[Cd(C₂O₄)₂(H₂O)₂]²⁻ anion in water, octahedral, singlet, ligand bound by 4 carboxyl O; ligand, in any protonation state: oxalate by B3LYP-D4/C-PCM with 12 explicit outer waters → mean Cd–O_carboxyl distance 2.321 Å, ⟨r(Cd–OH2)⟩ 2.336 Å, H-bond count with outer waters (solute as donor) 4, number of hydrogen bonds accepted from outer-sphere water molecules 9